{"compound": "NiAs-type CrTe", "space_group": "P63/mmc", "method": "LDA", "N(E) within ~0.2 eV of EF [states/eV per atom]": 0.730, "spin polarization near the Fermi level [%]": 36.68, "maximum local spin moment [μB]": 3.482, "observed": "ordered moment 2.45 μB (NiAs type, for Cr)"}
{"compound": "InAl", "space_group": "P4/mmm", "method": "PBE", "N(E) within ~0.4 eV of EF [states/eV per atom]": 0.424, "enthalpy of mixing ΔH_mix with respect to pure I4/mmm indium and I4/mmm aluminum [meV/atom]": 187.2}
{"compound": "beta-AlLi", "system": "Zn replacing Al, 12.5% Zn-doped", "method": "MS2", "remark": "doubtful", "N(E) within ~0.4 eV of EF [states/eV per atom]": 0.155}
{"compound": "In3YO6", "space_group": "Pm", "method": "LDA", "remark": "doubtful: it includes the strain energy of another functional's geometry", "mixing enthalpy with respect to P21/m Y2O3 and P21/m In2O3 [meV/atom]": 4.078}
{"compound": "PbSiGe2", "space_group": "R3m", "system": "Bi replacing Pb, 1/7 substitution", "method": "SCAN", "N(E) within ~0.4 eV of EF [states/eV per atom]": 0.178}
{"compound": "Co2C (100)", "space_group": "Pnnm", "system": "8.6 Å slab", "method": "r2SCAN", "remark": "doubtful", "workfunction [eV]": 4.4}
{"compound": "Mo4S3Se3Te2", "space_group": "P3m1", "system": "Sb replacing Mo (site 2 of 4), 8.33% Sb-doped", "method": "rev-vdW-DF2", "calculated HOMO-LUMO gap [eV]": 0.000}
{"compound": "Al2InP2As", "space_group": "P3m1", "system": "O replacing P (next to 1 Al and 3 In), 1/8 substitution", "method": "PBE0", "remark": "doubtful", "net spin magnetisation per cell [μB]": 0.500, "maximum local spin moment [μB]": 0.044}
{"compound": "zinc-blende AlP (110)", "system": "3.8 Å slab", "method": "PBE+D3", "IP [eV]": 5.8}
{"compound": "ZrTiGe2Si2", "space_group": "C2", "system": "(100) surface, 10.9 Å film", "method": "optB86b-vdW", "workfunction [eV]": 4.2}
{"compound": "IrSbS", "space_group": "Pmn21", "system": "(110) surface, 12.1 Å film", "method": "LDA", "conduction band minimum below the vacuum level [eV]": 4.8}
{"compound": "alpha-V2O5", "space_group": "Pmmn", "method": "HSE06", "calculated E_gap [eV]": 3.2, "observed": "band gap 2.2 eV (indirect)"}